We ran PET-OMAD-S (machine-learned potential) on LuS [P6₃mc] and found that its energy difference ΔE vs. the rock salt (B1) structure is 307.8 meV per atom.
When ordered Ge₁.₅Si₁.₅N₄ [R3] is calculated with DFT (PBEsol) (remark: doubtful), the hole effective mass (harmonic mean over directions) is 1.461 m0.
We ran DFT (PBEsol) on As₃Ga₇P₄ [R3] (+0.5% biaxial strain in the (0001) plane) and found that its strain energy per atom is 0.615 meV per atom and its average in-plane normal stress (+ tensile, − compressive) is 0.905 GPa.
We ran HSE06@PBE on wurtzite AlSb [P63mc] (-0.5% biaxial strain in the (0001) plane) and found that its computed band-gap energy is 1.57 eV. Measurements on unstrained AlSb (F-43m) find a band gap of 1.58 eV (indirect).
We ran HSE06@PBE on GeIn₂O₇Si [Cm] (-1.5% biaxial strain in the (001) plane) and found that its computed direct band gap is 4.409 eV.
When anatase O₂Ti [I4₁/amd] is calculated with GFN1-xTB (tight binding), the relative energy vs. the P6422 polymorph is -50.66 meV per atom.
We ran GLLB-SC on BaMgSTe [R3m] and found that its m_e* is 0.45 m0.
We ran MACE-MPA-0 (machine-learned potential) on BiNaO₂ [R-3m] and found that its bulk modulus is 61 GPa.